DFT results

NiCuSi2 (Cmcm) was studied in r2SCAN, where its magnetic moment equals 0.00 Bohr magnetons per atom.
ZrMo2O7 (Pc) was studied in r²SCAN+rVV10, where its magnetic moment equals 0.00 Bohr magnetons per atom.
Within r2SCAN, Ca2RuO5 (P-1) (remark: the magnetic order is undecided) is found to have a magnetic moment of 0.25 Bohr magnetons per atom.
Sc3CoPd4SbTe3 (R3m) was studied in r2SCAN (remark: the magnetic order is undecided), where its magnetic moment equals 0.16 Bohr magnetons per atom.
Within r²SCAN+rVV10, BaSrPb2Sn2 (P2/m) is found to have a magnetic moment of 0.00 Bohr magnetons per atom.
Within r²SCAN+rVV10, ZnBe2Se3 (C2) is found to have a magnetic moment of 0.00 Bohr magnetons per atom.
Within r2SCAN, HfAuGa (Pnma) is found to have a magnetic moment of 0.00 Bohr magnetons per atom.
Cd2SeI2 (P-3m1) was studied in r²SCAN+D4, where its magnetic moment equals 0.00 Bohr magnetons per atom.
Within r2SCAN, CaPtH6 (P63mc) is found to have a magnetic moment of 0.00 Bohr magnetons per atom.
Ca3Mn4Bi4Te (R-3m) was studied in r²SCAN+rVV10, where its magnetic moment equals 0.00 Bohr magnetons per atom.
BaW4O12 (Im-3m) was studied in r2SCAN, where its magnetic moment equals 0.00 Bohr magnetons per atom.
S (R-3) was studied in r²SCAN+D4, where its magnetic moment equals 0.00 Bohr magnetons per atom.
Cs4MgTl4Sn8 (Immm) was studied in r2SCAN, where its magnetic moment equals 0.00 Bohr magnetons per atom.
Within r2SCAN, Hf2GeN4 (Fd-3m) is found to have a magnetic moment of 0.00 Bohr magnetons per atom.
BaB3C2N (Amm2) was studied in r2SCAN, where its magnetic moment equals 0.00 Bohr magnetons per atom.
Within r²SCAN+rVV10, MoAgAsS (Pmn21) is found to have a magnetic moment of 0.00 Bohr magnetons per atom.
Cu2VO5 (P-1) was studied in r2SCAN, where its magnetic moment equals 0.00 Bohr magnetons per atom.
LiOH (P4/nmm) was studied in SCAN, where its magnetic moment equals 0.00 Bohr magnetons per atom.
Within r2SCAN, AuRuO3 (C2/m) is found to have a magnetic moment of 0.00 Bohr magnetons per atom.
Within r²SCAN+U, CaSmNiFeO6 (R3) (remark: 4f moments left out) is found to have a magnetic moment of 0.50 Bohr magnetons per atom.
Within r²SCAN+rVV10, Nb3Rh2As2 (Pnma) is found to have a magnetic moment of 0.00 Bohr magnetons per atom.
Ga2Ge3N4 (R-3m) was studied in r2SCAN, where its magnetic moment equals 0.00 Bohr magnetons per atom.
Within r²SCAN+rVV10, CaBi2SiO6 (Cmc21) is found to have a magnetic moment of 0.00 Bohr magnetons per atom.
Within r²SCAN+rVV10, Mg2VSe4F (P21) (remark: the magnetic order is undecided) is found to have a magnetic moment of 0.13 Bohr magnetons per atom.
OsTe2Cl12 (P-1) was studied in r²SCAN+rVV10 (remark: the magnetic order is undecided), where its magnetic moment equals 0.00 Bohr magnetons per atom.
Na2CuSiO4 (P42/m) was studied in r²SCAN+U, where its magnetic moment equals 0.12 Bohr magnetons per atom.
LaMn2Au4 (I4/mmm) was studied in r2SCAN, where its magnetic moment equals 0.00 Bohr magnetons per atom.
ordered In0.25Al0.75N (I-42m) was studied in r2SCAN, where its magnetic moment equals 0.00 Bohr magnetons per atom.
Within r²SCAN+U, NiIrSbO6 (P42nm) is found to have a magnetic moment of 0.00 Bohr magnetons per atom.
Within r2SCAN, HfZrTiMo3 (P-6m2) is found to have a magnetic moment of 0.00 Bohr magnetons per atom.
Within r2SCAN, HfO2 (Pbcn) is found to have a magnetic moment of 0.00 Bohr magnetons per atom.
LaNbSn2 (Cmcm) was studied in r2SCAN, where its magnetic moment equals 0.00 Bohr magnetons per atom.